First-principles data

crystal & space group & method & result \\
\hline
NaAg2LuF8 & I422 & r2SCAN meta-GGA & average Bader volume per Na atom 8.1 Å3; average Bader volume per Ag atom 15.5 Å3; average Bader volume per Lu atom 11.3 Å3; average Bader volume per F atom 13.5 Å3 \\
Tl$_2$Ac$_2$HfS$_6$ & No. 12 & r²SCAN+rVV10 & average Bader volume per Tl atom 32.5 Å3; average Bader volume per Ac atom 25.0 Å3; average Bader volume per Hf atom 12.6 Å3; average Bader volume per S atom 32.4 Å3 \\
LuPd$_2$Ge & No. 62 & r2SCAN meta-GGA & average Bader volume per Lu atom 14.6 Å3; average Bader volume per Pd atom 19.9 Å3; average Bader volume per Ge atom 16.0 Å3 \\
LaScIr$_2$Ga$_2$ & No. 164 & r2SCAN meta-GGA & average Bader volume per La atom 22.1 Å3; average Bader volume per Sc atom 10.2 Å3; average Bader volume per Ir atom 26.8 Å3; average Bader volume per Ga atom 15.8 Å3 \\